First-principles data

Compound; Space group; Case; Method; Remark; Result
monoclinic CdInGaSe2Te2; C2; pressurized to 1 GPa; HSEsol; -; calculated electronic band gap 1.8 eV
VRh2Ag; Ama2; -; DFT-HSE06; -; E_f -0.1 eV atom⁻¹
tetragonal MoZn3; P4/mmm; -; HSEsol+SOC; -; calculated electronic band gap 0.0 eV
cubic NbRuAs; F-43m; -; DFT-r2SCAN; -; "ρ_calc 8.543 g/cc; mean nearest-neighbor separation 2.570 Å; cell length a 5.935 Å; ⟨d⟩ from the As site to its 4 NNs 2.570 Å"
orthorhombic CoNiAgIr; Pmm2; uniaxial [010] strain of -1%; DFT-PBEsol; -; volume 13 A^3/atom
trigonal TiPtS3Se; P3m1; ε_biax = -0.8% in the (0001) plane; r2SCAN+D3(BJ); -; "elastic strain energy 1.417 meV per atom; mean in-plane stress (negative in compression) -1.451 GPa"
tetragonal Li2GaAlSe4; I-42m; -; optPBE-vdW; -; volume 24 A^3/atom
Sn2Si3; Imm2; at 6 GPa; HISS; doubtful; calculated electronic band gap 0.2 eV
cubic Ag2SnSb; Fm-3m; -; DFT-r2SCAN; without LO-TO splitting; highest Γ-point phonon frequency 69 1/cm
rhombohedral Pd2CuSn4; R-3m; -; DFT (LDA); doubtful; density of states within about 0.2 eV of the Fermi energy 0.375 states/eV per atom
trigonal Hf3S2Se2Te2; P3m1; -; r2SCAN+D3(BJ); without LO-TO splitting; highest Γ-point phonon frequency 294 1/cm
orthorhombic TaNb5AsSb5; Imm2; -; MACE-MPA-0 (machine-learned potential); without LO-TO splitting; highest Γ-point phonon frequency 218 1/cm
monoclinic P2Te2O7; C2/m; -; DFT-HSE06; -; calculated electronic band gap 2.6 eV
monoclinic ZnBiS2I; C2/m; -; DFT-PBEsol; doubtful: two programs disagree under PBEsol; average electron effective mass 0.61 m_0
monoclinic Cu2ZnSnSeTe3; Cm; ε_biax = +2% in the (001) plane; DFT-r2SCAN; without LO-TO splitting; highest Γ-point phonon frequency 197 1/cm
tetragonal Ru2Ga3; I4/mmm; with the lattice vectors of Ru2Al3; DFT (LDA); -; density of states within about 0.2 eV of the Fermi energy 0.450 states/eV per atom
tetragonal W2S; P4/nmm; -; rVV10; -; volume 17 A^3/atom
tetragonal Li2CdSnS4; I-42m; -; PBEsol+D3(BJ); -; frequency of the lowest Γ-point optical mode (negative values denote imaginary frequencies) 68.98 1/cm
monoclinic Lu3Bi2SbO6; C2/m; -; r2SCAN+D3(BJ)-ATM; -; E_f -2.6 eV atom⁻¹
SrZnOTe; P63mc; -; DFT-PBEsol; -; "second-order elastic constant C13 27.34 GPa; second-order elastic constant C33 70.94 GPa; second-order elastic constant C44 22.58 GPa; Poisson's ratio (Hill) 0.288; polycrystalline longitudinal sound velocity 3.981 km/s; isotropic aggregate V_S 2.173 km/s"
trigonal La2AgIn3; P3m1; -; PET-OMAD-S (machine-learned potential); -; E_f -0.5 eV atom⁻¹
hexagonal Sc2AsS; P63/mmc; -; DFT-r2SCAN; -; density of states within about 0.2 eV of the Fermi energy 0.453 states/eV per atom
orthorhombic VSi2; Fddd; -; RPA@r2SCAN; -; relative energy vs. the P6422 polymorph 23.80 meV per atom
rhombohedral MgZn4S4Se; R3m; -; SOGGA; -; E_f -0.8 eV atom⁻¹
PbHg2ZnTe4; R3m; -; DFT-HSE06; -; calculated min. direct gap 1.021 eV
tetragonal Nb2Pt; I4/mcm; ε_biax = +1.6% in the (001) plane; MS-PBEl; -; volume 18 A^3/atom
CuAl2SbSe2; I-4m2; -; DFT-PBEsol; -; E_f -0.4 eV atom⁻¹
rhombohedral Sc2SbSe; R3m; -; DFT-PBEsol; -; bulk modulus K 76 GPa
rhombohedral Ga4Al3NAs6; R3m; with the lattice vectors of Ga4Al3NP6; DFT-PBEsol; -; frequency of the lowest Γ-point optical mode (negative values denote imaginary frequencies) 31.14 1/cm
CaGaInS4; P4/nbm; -; SevenNet-0 (machine-learned potential); without LO-TO splitting; highest Γ-point phonon frequency 356 1/cm
tetragonal Sr2MnO4; I4/mmm; ε_biax = -1.2% in the (100) plane; SevenNet-l3i5 (machine-learned potential); "not the ground state; without LO-TO splitting"; highest Γ-point phonon frequency 489 1/cm
monoclinic TaWSe3S; Pm; ε_biax = -1.5% in the (001) plane; HSE06+D3(BJ); -; calculated electronic band gap 0.0 eV